DFT results

| crystal | symmetry | system | measured | theory | result |
|---|---|---|---|---|---|
| Ga$_3$AlSe$_2$S$_2$ | No. 156 | +2.4% uniaxial strain parallel to [1-100] | - | HSE06+D3 | theoretical lowest direct band-gap energy E$_{dir}$ 2.336 eV; directionally averaged hole effective mass (harmonic mean) 0.526 m₀; energy relative to the unstrained structure 3.941 meV/atom; uniaxial stress σ (positive in tension) 2.301 GPa |
| BeCdHgSe$_3$ | No. 8 | - | - | DFT-PBEsol | m$_e$* 0.07 m₀ |
| Hf$_2$TiO$_5$ | No. 36 | at 2 gigapascals | - | DFT-r2SCAN | a 3.959 Å; b-axis lattice constant 10.46 Å; c-axis lattice parameter 10.42 Å; crystallographic density D$_x$ 7.463 g/cc; nearest-neighbor distance averaged over all atoms 2.043 Å; minimum first-shell distance around Hf 1.997 Å |
| SnSb$_3$ | No. 139 | - | - | DFT-r2SCAN | atomic volume 29.1 Å³/atom |
| C$_{18}$H$_4$F$_4$N$_4$S$_4$ | No. 2 | at 3 gigapascals | - | HSE06+D3 | maximum first-shell H–neighbour separation r$_{max}$ 1.080 Å; volume change -14.47 % |
| BN | No. 187 | +3% strain along the [1-100] axis, no transverse cell relaxation | unstrained BN (hexagonal, P63/mmc): exciton binding energy = 150 meV (approximate); unstrained BN (zincblende, F-43m): refractive index = 2.1 | HSE06+BSE | binding energy of the first direct exciton 0.639 eV; lowest optically allowed excitonic transition energy 4.993 eV; refractive index at 589 nm including excitonic effects 2.198 |
| LaF2I | R-3m | +3% biaxial strain in the (0001) plane | - | HSE06+D3 | atomic volume 23.4 Å³/atom |
| B$_5$N$_4$Sb | No. 44 | - | - | TPSS | electronic DOS in a window of about ±0.2 eV centered on the Fermi energy 0.165 states/eV per atom |